We ran r²SCAN ΔSCF on r²SCAN+rVV10 geometries on a surface Ru atom (bonded to 9 Ru, and to 2 Si of the adsorbate; 0.1 Å above the adsorbate-free surface's top heavy atom) beside reacted Si2H6 (split into H2Si2 (on Ru) and 4 × H (on Ru)) on bare Ru(0001) slab (adsorbed at a surface density of 0.99 × 10¹⁴ per cm²) (remark: its lab check passed, but had no case like this; other products may be lower) and found that its core-level Ru 3d5/2 binding energy (from the Fermi level, calibrated to one measured line) is 279.65 eV, its core-level Ru 3d5/2 binding-energy shift (relative to the substrate's own line) is -0.35 eV, its initial-state part of the Ru 3d5/2 shift (relative to the substrate's own line) is -0.44 eV and its final-state (screening) part of the Ru 3d5/2 shift (relative to the substrate's own line) is 0.09 eV.